DFT results

Formula; Space group; System; Theory; Remark; Result
Ni3S2; R32; -; r2SCAN+rVV10; -; density of states within about 0.2 eV of the Fermi level 0.399 states/eV per atom
ordered Hf₀.₇₅Ti₀.₂₅P; P3m1; -; rev-vdW-DF2; -; density of states within about 0.2 eV of the Fermi level 0.298 states/eV per atom
AlW; -; thin film exposing the (001) face, approximately 12 Å thick, {100} in cubic notation, with platinum replacing the outermost aluminum; DFT (r2SCAN); -; density of states within about 0.2 eV of the Fermi level 0.625 states/eV per atom
tetragonal Heusler MnRh₂Sb; -; -; DFT-PBEsol; -; "density of states within about 0.2 eV of the Fermi level 0.353 states/eV per atom; mean Fermi velocity 5.324 10⁵ m/s; spin polarisation near the Fermi level 12.44 %; shear modulus (Hill average) 76.39 GPa; Young's modulus (Hill average) 203.1 GPa; elastic constant C11 266.8 GPa"
In₃Se₄; R-3m; free-standing 2D crystal, 1L; DFT (LDA); -; density of states within about 0.2 eV of the Fermi level 0.174 states/eV per atom
Ag₂AlPd₂(110); I4/mmm; 6.1 Å thick layer; DFT (r2SCAN); doubtful; density of states within about 0.2 eV of the Fermi level 0.255 states/eV per atom
CGa₂V₆(101); I4/mmm; 8.8 Å thick layer; DFT-PBEsol; -; density of states within about 0.2 eV of the Fermi level 0.843 states/eV per atom
La₃N₆Ti₂(101); I4/mmm; 11.6 Å thick layer; r2SCAN+SOC; -; density of states within about 0.2 eV of the Fermi level 0.357 states/eV per atom